DFT results

When Fe₅CoAl₆(12-2) (P2/m, No. 10) is calculated with r²SCAN, the surface energy γ is 1.89 J/m^2.
Measurements on Ag6HgSiSe6 (orthorhombic γ-phase) find a band gap of 1.0 eV. When Ag₆HgSiSe₆ (Pmn2₁, No. 31) is calculated with HSE06, the theoretical E_g^dir is 1.00 eV and the theoretical energy gap including spin-orbit interaction is 0.98 eV.
We ran r2SCAN, against HSE06's band edges on interstitial copper in LuTa₃O₉ (P2₁/m, No. 11) and found that its depth of the donor charge transition level from the CBM is 0.18 eV and its deepest defect energy level (above the VBM or below the CBM, whichever is closer) is 2.33 eV.
We ran HSE06 on Ca₃MgV₁₂O₃₂ (C2/m, No. 12) (remark: the magnetic order is undecided) and found that its largest site-resolved magnetic moment is 0.77 Bohr magnetons, its J_s is 0.07 T and its energy of the lowest non-ferromagnetic order relative to the ferromagnetic state is 0.0 meV per magnetic atom.
When a neutral vacancy on the cadmium sublattice in CuCd₂AlTe₄ (I-42m, No. 121) (Cd-rich) is calculated with r²SCAN, the defect formation enthalpy ΔH_f is 2.09 eV.
When Mg₈InSb₇F₄₀(001) (P1, No. 1) is calculated with r²SCAN, the surface energy γ is 0.44 J/m^2.
We ran r2SCAN+rVV10 on Hf₂NbTe₂ (I4/mmm, No. 139) and found that its ΔH_f is -0.69 eV per atom.
When MgZr₃N₄(001) (I4/mmm, No. 139) is calculated with r2SCAN+rVV10, the surface energy γ is 1.72 J/m^2.
We ran r²SCAN on La2WN3 (C2/m) and found that its mass per unit volume is 8.90 g/cc, its energy relative to the most stable decomposition products is 52 meV atom⁻¹, its crystal binding energy relative to isolated atoms is 6.33 eV per atom and its DOS at the Fermi level is 0.23 per eV per atom.
We ran r²SCAN on Tc₂P₃ (C2/m, No. 12) and found that its modulus of rigidity is 141 GPa and its tensile modulus is 342 GPa.
We ran r²SCAN on Ti5TaC5O (C2/m) and found that its magnetization M is 0.00 μB/atom.
We ran r²SCAN on Cd₁₅Be₈RuO₂₄ (P1, No. 1) and found that its ΔH_f is -1.68 eV per atom.
When Nb₃Ga₂ (P4/mbm, No. 127) is calculated with r2SCAN+rVV10, the modulus of rigidity is 110 GPa and the tensile modulus is 275 GPa.
We ran r²SCAN on a neutral vacancy on the nitrogen sublattice in Zr₄GaN₂ (Cmcm, No. 63) and found that its net moment change per monovacancy (ΔM_vac) is 0.00 Bohr magnetons.
When interstitial Ag in Ba4(CN2)N2 (Pnma) is calculated with r²SCAN, the lattice volume expansion due to a single silver interstitial is 59.0 Å^3 and the Δμ_tot of the cell upon incorporation of a single Ag atom is 0.00 Bohr magnetons.
We ran r2SCAN+rVV10 on the (10-1) surface of Ti5Bi (P21/m) and found that its electron work function is 3.93 eV.